Calculated properties

1. Rb2TeBr2Cl2I2 (C2/m, #12), -1.5% uniaxial deformation along [010]: DFT (PBEsol) m_h* (harmonic average over directions) 1.043 m_0, strain energy E_s 0.332 meV/atom, axial stress under uniaxial loading (tensile positive) -0.165 GPa
2. TaCrPt6 (P-6m2): DFT (PBEsol) bulk elastic modulus 275 GPa
3. intermetallic IrCuCdGa (I-4m2, #119): DFT (PBEsol) D(E) averaged from about 0.2 eV below to about 0.2 eV above E_F 0.351 states/eV per atom, average electron speed at the Fermi level 6.758 10⁵ m/s
4. MgLi2Cl2Br2 (Cmmm, #65): r2SCAN meta-GGA formation enthalpy -2.0 eV per atom
5. Na4CdAs2 (sodium cadmium arsenide) (R-3m, #166), (0001)-plane biaxial strain: -1.2%: HSE06 hybrid DFT cell volume per atom 28 Å³/atom
6. SrIr4P3 (strontium iridium phosphide) (P4/mmm, #123): DFT (PBEsol) formation enthalpy -0.7 eV per atom
7. intermetallic Ta4Hf5 (P-3m1, #164): HSE06 hybrid DFT cell volume per atom 21 Å³/atom
8. NbCr3Al2C2 (niobium chromium aluminum carbide) (P3m1, #156): DFT (PBEsol) (remark: without LO-TO splitting) maximum zone-center phonon frequency (no LO-TO splitting) 691 cm⁻¹
9. B1 plutonium monoantimonide: PBEsol+SOC theoretical band-gap energy 0.0 eV
10. RhCu2Al3 (P-3m1): DFT (PBEsol) D(E) averaged from about 0.2 eV below to about 0.2 eV above E_F 0.227 states/eV per atom, G_Hill 64.88 GPa, polycrystalline Young's modulus (Hill) 171.4 GPa, C11 277.4 GPa, C12 120.1 GPa, C13 82.28 GPa
11. RbMgCrCl6 (rubidium magnesium chromium chloride) (P312, #149), in the RbMgCrBr6 lattice: r2SCAN meta-GGA theoretical band-gap energy 2.5 eV
12. V3ZrC2N2 (P-6m2, #187): PET-OMat-S (machine-learned potential) G_Hill 148.9 GPa, polycrystalline Young's modulus (Hill) 378.1 GPa, C11 448.9 GPa, C12 115.1 GPa, C13 200.3 GPa, C33 585.2 GPa
13. C16H16N2Te4 (P-1, #2): HSE06+D3(BJ) theoretical minimum direct band gap 1.127 eV
14. Pb5SnTe6 (C2/m): TASK (remark: doubtful) electron band mass 0.17 m_0
15. SnHg4Te4Se (Cm, #8): DFT (PBEsol) (remark: doubtful: the gap is so narrow that the bands may be inverted) electron band mass 0.12 m_0
16. Zn4CdS4Te (I4/m): SG4 formation enthalpy -0.4 eV per atom